Calculated properties

| Formula | Space group | System | Theory | Remark | Result |
|---|---|---|---|---|---|
| B1 N2 Sb1 | P3m1 | - | rev-vdW-DF2 | - | enthalpy of formation 0.35 eV per atom |
| Ba1 In2 O5 Sr1 | Cc | under uniaxial strain of +1.5% in the [100] direction | PBEsol+D3 | doubtful | harmonic average of the effective mass of holes over crystal directions 0.777 m₀ |